Simulation summary

NaAgBi2Cl8, two-dimensional structure | PBEsol | E_mix (reference: AgBiCl4 and NaBiCl4 sheets of the same type): 0.208 meV/atom